Computed values

With r2SCAN, we obtain for triclinic Cs(N2O3)(NO3) (P1) a bulk modulus of 10 GPa. Calculations on monoclinic FeTe (ferrous telluride) (C2/m) with r2SCAN+rVV10 (remark: the magnetic order is undecided) yield a net moment of 1.36 μB/atom. With r2SCAN+rVV10, we obtain for tetragonal ScPd2Bi (I4/mmm) a density of 10.50 g/cm³, a cohesive energy of 4.62 eV/atom and a states at Fermi level of 0.172 per eV per atom. With HSE06, we obtain for rhombohedral LiFeAlH6 (R3) a theoretical least direct gap of 4.11 eV. Calculations on monoclinic Mn2VS3 (Cm) with r2SCAN+rVV10 yield a theoretical band gap of 0.92 eV. With r2SCAN+U, we obtain for LaV3O6 (C2/m) a volume of 11.9 Å³/atom. With r2SCAN+rVV10, we obtain for trigonal MgAlSb (P3m1) a volume of 24.7 Å³/atom. With r2SCAN+U, we obtain for tetragonal Cu2SiO4 (I-42m) a volume of 11.5 Å³/atom. Calculations on hexagonal YNiSi (P-6m2) with PBEsol yield a bulk modulus of 108 GPa. With r2SCAN, we obtain for monoclinic MgB12H9 (C2/m) an energy of formation of -0.26 eV/atom. With HSE06, we obtain for cubic TcO3 (technetium(VI) oxide) (Pm-3m) a volume of 12.7 Å³/atom. Calculations on tetragonal Cu2BeGeSe4 (I-4) with r2SCAN+rVV10 yield a net moment of 0.00 μB/atom. With r2SCAN, we obtain for rhombohedral Sr5As2S2 (R-3m) a density of 3.84 g/cm³, an energy above competing phases of 111 meV/atom and a cohesive energy of 4.02 eV/atom. With r2SCAN, we obtain for SrBe3O4 (P-62c) (plane: (0 0 1), along: 1 0 0) an ideal shear strength of the (001) planes along a of 15.9 GPa and a shear strain at the peak stress of 38 %. In experiments on HfO2 (monoclinic, P21/c), the cohesive energy is 7.6959 eV per atom (0 K). In experiments on HfO2 (phase not stated), the density is 10.01 g/cm³. With r2SCAN, we obtain for trigonal HfO2 (hafnium(IV) oxide) (P321) a density of 9.44 g/cm³ and a cohesive energy of 7.74 eV/atom. With r2SCAN, we obtain for SrCoMoN3 (P-1) an energy of formation of -0.55 eV/atom.